r2SCAN+rVV10 gives monoclinic Nb3Mo7 (C2/m, #12) a shear modulus of 106 GPa and a Young's modulus of 278 GPa.
r2SCAN+U gives monoclinic BiCu4Al7O16 (P2/m, #10) a shear modulus of 84 GPa and a Young's modulus of 219 GPa.
r2SCAN+rVV10 gives C6H10O2N2·H2O (P-1) a shear modulus of 6 GPa and a Young's modulus of 17 GPa.
r2SCAN gives tetragonal Ca2TiPt7As2P (I-4m2, #119) a shear modulus of 49 GPa and a Young's modulus of 133 GPa.
r2SCAN gives TaPd3Pt4 (I4/mmm) a shear modulus of 88 GPa and a Young's modulus of 233 GPa.
r2SCAN gives Pt5CdP (P4/mmm) a shear modulus of 67 GPa and a Young's modulus of 182 GPa.
r2SCAN gives monoclinic Ba3SrRu2O9 (C2/c, #15) a shear modulus of 32 GPa and a Young's modulus of 86 GPa.
r2SCAN+rVV10 predicts that monoclinic Hf2TiO6 (P2_1/c, #14) has a shear modulus of 87 GPa and a Young's modulus of 214 GPa.
r2SCAN predicts that tetragonal Ba2AgAl7 (P4mm, #99) has a shear modulus of 33 GPa and a Young's modulus of 83 GPa.
r2SCAN predicts that tetragonal Si3C (P-4m2, #115) has a shear modulus of 96 GPa and a Young's modulus of 231 GPa.
r2SCAN gives monoclinic Ba2SiTe4 (P2_1/m, #11) a shear modulus of 11 GPa and a Young's modulus of 28 GPa.
r2SCAN+rVV10 gives Ti4CoBi2 (I4/mcm) a shear modulus of 58 GPa and a Young's modulus of 144 GPa.
r2SCAN gives Ta4W2Mo3 (I4/mmm) a shear modulus of 91 GPa and a Young's modulus of 244 GPa.
r2SCAN gives orthorhombic Y2Ta3Si4 (Pnma, #62) a shear modulus of 107 GPa and a Young's modulus of 261 GPa.
r2SCAN predicts that monoclinic Mg2Nb2O7 (C2/m, #12) has a shear modulus of 28 GPa and a Young's modulus of 77 GPa.
PBEsol gives Ti2VIn (P4/mmm) a shear modulus of 57 GPa and a Young's modulus of 149 GPa.
r2SCAN+rVV10 gives BaCaSb4 (Pm) a shear modulus of 20 GPa and a Young's modulus of 51 GPa.
r2SCAN gives tetragonal SrAuSn3 (I4mm, #107) a shear modulus of 11 GPa and a Young's modulus of 30 GPa.
r2SCAN predicts that Hf2Zr2Co2In5 (P2/m) has a shear modulus of 62 GPa and a Young's modulus of 155 GPa.
r2SCAN+rVV10 gives tetragonal DyScSb (P4/nmm, #129) a shear modulus of 48 GPa and a Young's modulus of 120 GPa.
r2SCAN gives orthorhombic Na2PdSe2 (Cmc2_1, #36) a shear modulus of 15 GPa and a Young's modulus of 39 GPa.
r2SCAN+rVV10 predicts that Al2S3 (Cc) has a shear modulus of 28 GPa and a Young's modulus of 68 GPa.
r2SCAN predicts that Sillén-type BaBiO2Br has a shear modulus of 21 GPa and a Young's modulus of 52 GPa.
r2SCAN gives PtIn6Ge2O9 (Fm-3m) a shear modulus of 56 GPa and a Young's modulus of 149 GPa.
r2SCAN+rVV10 predicts that orthorhombic Sr4NiZn3 (Pmm2, #25) has a shear modulus of 12 GPa and a Young's modulus of 33 GPa.
r2SCAN+rVV10 predicts that rhombohedral Ag3BiTe3 (R-3, #148) has a shear modulus of 15 GPa and a Young's modulus of 40 GPa.
r2SCAN+rVV10 gives tetragonal Ga2BiAs (P-4m2, #115) a shear modulus of 33 GPa and a Young's modulus of 83 GPa.
r2SCAN gives cubic Zr3TaN4 (Pm-3m, #221) a shear modulus of 155 GPa and a Young's modulus of 394 GPa.
r2SCAN predicts that rhombohedral Zr6AlN (R-3, #148) has a shear modulus of 44 GPa and a Young's modulus of 118 GPa.
r2SCAN+rVV10 gives Y2S3 (R-3m) a shear modulus of 18 GPa and a Young's modulus of 45 GPa.
r2SCAN predicts that HfTaSi (Fmmm) has a shear modulus of 127 GPa and a Young's modulus of 309 GPa.
r2SCAN+rVV10 gives pyrochlore Ca2Ir2O7 a shear modulus of 89 GPa and a Young's modulus of 229 GPa.